Calculations on potassium metavanadate (space group #57) with r2SCAN+rVV10 yield a net magnetic moment of 0.00 μB per atom.
Calculations on ordered In<sub>0.75</sub>Ga<sub>0.25</sub>Bi (space group #121) with r2SCAN+rVV10 yield a net magnetic moment of 0.00 μB per atom.
With HSE06+D3, we obtain for AgCd<sub>2</sub>InS<sub>4</sub> (space group #31) a net magnetic moment of 0.00 μB per atom.
Calculations on Zr<sub>4</sub>CoPd (space group #97) with r2SCAN yield a net magnetic moment of 0.00 μB per atom.
With r2SCAN, we obtain for Li<sub>2</sub>SrCoO<sub>4</sub> (space group #121) a net magnetic moment of 0.62 μB per atom.
Calculations on Hf<sub>6</sub>CoBi<sub>2</sub> (space group #189) with r2SCAN+rVV10 yield a net magnetic moment of 0.00 μB per atom.
With r2SCAN, we obtain for Zr<sub>15</sub>GaSi<sub>16</sub> (space group #5) a net magnetic moment of 0.00 μB per atom.
With LDA, we obtain for Ti<sub>15</sub>MnSi<sub>16</sub> (space group #8) (remark: the magnetic order is undecided) a net magnetic moment of 0.00 μB per atom.